## bond scission in CH3OH* to give CH3* and OH* on Mo(110) with a pre-existing CO adlayer of density 7.1 nm⁻², simulation cell of 1.12 nm² in the surface plane
optB88-vdW//rev-vdW-DF2 results
remark: the same calculation in rev-vdW-DF2 missed its lab check on clean surfaces' barriers; a lower path, on which other bonds change too, may exist
forward activation barrier from the adsorbed reactant: 1.22 eV
reverse barrier referenced to the products adsorbed separately: 2.63 eV
ΔE_a,app (covered − clean), with gas-phase reference states: -0.23 eV

## NiCl2 adsorbed on Al-terminated Ni2Al3(10-11)
detailed balance with unit sticking on rev-vdW-DF2 results
remark: this method missed its lab check on binding energies
log10(k_des/s⁻¹) at 200 °C: -41.1
log10(k_des/s⁻¹) at 300 °C: -31.1
log10(k_des/s⁻¹) at 400 °C: -24.0

## hydroxylated α-Al2O3(1-102), with 4.1 terminal OH and 4.1 bridging OH per nm², surface O atom (bonded to 2 H and Al; donating 2 H bonds to O; level with the adsorbate-free surface's top heavy atom) beside reacted H2S (split into SH (on Al) and H (on O)), coverage 0.82 per nm²
r2SCAN+rVV10 results
remark: other products may be lower
shortest O–H bond: 0.99 Å
longest O–H bond length: 1.01 Å
O-Al bond distance: 1.90 Å
d_min(H···O) as H-bond donor: 1.57 Å

## 4H-SiC (#186), (F_{C} + Sc_{Si}) complex, 4H polytype, charge 0, on the C site with 4 Si at 1.89 Å and the Si site with 4 C at 1.89 to 1.90 Å, atom: Si with 1 F at 1.64 Å and 3 C at 1.83 to 1.84 Å, 1.6 Å from the defect
PBEsol ΔSCF on r2SCAN geometries results
remark: such values missed their lab check; the frozen core may make Si's shifts 10 to 20% too large
ΔE_B(Si 2p) relative to the same site in the perfect lattice: 0.86 eV
Si 2p core-level binding energy shift relative to the average over Si sites in the perfect crystal: 0.84 eV